Computed values

formula, symmetry, theory, formation energy [eV/atom]
orthorhombic Sr2PbSb2, "Cmc21, #36", vdW-DF-cx, -0.82